Computed values

- C₃TaW₂(11-20) [P-6m2], film thickness 5.9 Å: GGA-PBEsol surface formation energy 3.75 J m⁻²
- ordered Sc₀.₅In₀.₅N(11-20) [R-3m], film thickness 6.5 Å: GGA-PBEsol surface formation energy 2.10 J m⁻²
- ordered In₀.₅Ga₀.₅N(010) [Cm], film thickness 8.4 Å: PET-OMAD-S (machine-learned potential) surface formation energy 1.49 J m⁻²
- CoFe₃(110) [P4/mmm], film thickness 4.0 Å: MACE-MPA-0 (machine-learned potential) surface formation energy 2.28 J m⁻²
- Na5Cl3Br2 [C2/m], (100) surface, 13.6 Å film: BLYP (remark: doubtful: it includes the strain energy of another functional's geometry) surface formation energy 0.15 J m⁻²
- CoNi₄Si₁₀(001) [C2/m], film thickness 8.1 Å: GGA-PBE surface formation energy 1.43 J m⁻²
- N₂TiW(10-10) [P-3m1], film thickness 7.4 Å: GGA-PBE surface formation energy 2.08 J m⁻²
- TaP [P-6m2], (11-20) surface, 9.9 Å film: WC (remark: doubtful: it includes the strain energy of another functional's geometry) surface formation energy 2.89 J m⁻²
- InGaPAs [P3m1], (11-20) surface, 6.1 Å film: r²SCAN (remark: doubtful: it includes the strain energy of another functional's geometry) surface formation energy 0.58 J m⁻²
- AlInN₃Sc(010) [Imm2], film thickness 4.5 Å: GGA-PBEsol surface formation energy 0.99 J m⁻²
- wurtzite AlN(10-10) [P6₃mc], film thickness 10.8 Å: r²SCAN (remark: doubtful: it includes the strain energy of another functional's geometry) surface formation energy 2.42 J m⁻²
- TiVC2 [P4/mmm], (110) surface, 12.6 Å film: LDA (remark: doubtful: it includes the strain energy of another functional's geometry) surface formation energy 1.85 J m⁻²
- hexagonal close-packed Ru(10-10), film thickness 7.1 Å: PET-OMat-S (machine-learned potential) surface formation energy 2.82 J m⁻²
- InGaAs2 [Pmn21], (100) surface, 4.2 Å film: PET-OMat-S (machine-learned potential) surface formation energy 0.39 J m⁻²
- InO₃Sc(0001) [R-3], film thickness 9.5 Å: r2SCAN+rVV10 surface formation energy 1.56 J m⁻²
- ordered Sc₀.₅Al₀.₅N(11-20) [P3m1], film thickness 10.0 Å: revPBE (remark: doubtful: it includes the strain energy of another functional's geometry) surface formation energy 1.22 J m⁻²
- AgAu₂HfZr₅(100) [Fmm2], film thickness 4.6 Å: SevenNet-0 (machine-learned potential) surface formation energy 1.37 J m⁻²
- ordered Sn₀.₅Ge₀.₅Te(010) [Cm], film thickness 4.3 Å: GGA-PBEsol surface formation energy 0.27 J m⁻²
- ordered AlP₀.₇₅As₀.₂₅(010) [Cm], film thickness 9.8 Å: rev-vdW-DF2 (remark: doubtful: it includes the strain energy of another functional's geometry) surface formation energy 1.04 J m⁻²
- α-F₂Pb(010), film thickness 3.9 Å: GGA-PBE surface formation energy 0.19 J m⁻²
- NaTl-type LiZn(111) [Fd-3m], film thickness 7.0 Å: GGA-PBE (remark: doubtful: it includes the strain energy of another functional's geometry) surface formation energy 0.87 J m⁻²
- δ′-NTi₂(110) [I4₁/amd], film thickness 7.3 Å: GGA-PBE surface formation energy 2.70 J m⁻²
- BaTl₂(10-11) [P6₃/mmc], film thickness 8.0 Å: LDA (remark: doubtful: it includes the strain energy of another functional's geometry) surface formation energy 0.75 J m⁻²
- Co2Cu2Al [I4/mmm], (001) surface, 21.9 Å film: PET-OMat-S (machine-learned potential) surface formation energy 1.61 J m⁻²
- O₂Si(010) [Cc], film thickness 13.2 Å: LDA (remark: doubtful: it includes the strain energy of another functional's geometry) surface formation energy 1.91 J m⁻² [measured: O2Si (amorphous): mean surface energy 0.27 J/m² (surface enthalpy)]
- InTe(010) [C2/m], film thickness 4.4 Å: PBE+D3(BJ) (remark: doubtful: it includes the strain energy of another functional's geometry) surface formation energy 0.26 J m⁻²
- CN₂TiW₂(11-20) [P-6m2], film thickness 7.2 Å: r²SCAN surface formation energy 3.49 J m⁻²
- hexagonal NiSe(10-10), film thickness 12.6 Å: PET-OMat-S (machine-learned potential) surface formation energy 0.45 J m⁻²
- monoclinic CrO₄Sr(001), film thickness 10.3 Å: GGA-PBEsol (remark: doubtful) surface formation energy 0.31 J m⁻²
- Lu [P63/mmc], (11-20) surface, 10.4 Å film: PET-MAD-S 1.6 (machine-learned potential) surface formation energy 1.27 J m⁻²
- anti-NiAs-type BRh(10-10), film thickness 5.8 Å: GGA-PBE (remark: doubtful: it includes the strain energy of another functional's geometry) surface formation energy 2.34 J m⁻²
- Ca₃MnO₄(010) [C2/m], film thickness 8.3 Å: PBE+U (remark: doubtful: it includes the strain energy of another functional's geometry) surface formation energy 1.64 J m⁻²